According to transition-state theory on r2SCAN+rVV10, one NO molecule in hydrogenated amorphous carbon (a-C:H) with 36% H (modelled as C96H54) (remark: not checked against measurements; the glass is a bond-switching model; the search can miss sites where the gas takes an electron or reacts; uncertain by an order of magnitude or more; a real film may be far more permeable; in some cells a lower path may be missing, or the barrier is only a lower bound for its path, or the gas reacts beyond the saddle) has a median log10 gas permeability over 5 cells (mol·m⁻¹·s⁻¹·Pa⁻¹, dilute limit, 200 °C) of -29.0 and a median log10 gas permeability over 5 cells (mol·m⁻¹·s⁻¹·Pa⁻¹, dilute limit, 400 °C) of -24.9.